GaN, Pd_Ga center, charge -1, spin 1, about Cs symmetry, nucleus: Ga with 4 N at 1.91 to 1.95 Å, 3.19 Å from the atom with the most spin; PBEsol on HSE06 geometries (remark: the isotropic part lacks core polarization); isotropic ⁶⁹Ga hyperfine coupling a: -6.92 MHz; axial ⁶⁹Ga hyperfine coupling b (A∥ = a + 2b): 1.24 MHz